Computed values

We ran r2SCAN+rVV10 on a Cl atom (in Cl4Nb; bonded to Nb) of reacted NbCl5 (split into Cl4Nb (on Ir and O) and Cl (on Ir)) on Ir(111), with a quarter layer of O in fcc hollows (2×2) (coverage 0.98 per nm²) (remark: other products may be lower) and found that its bond length Cl-Nb is 2.32 Å and its height above the adsorbate-free surface's top heavy atom is 3.4 Å.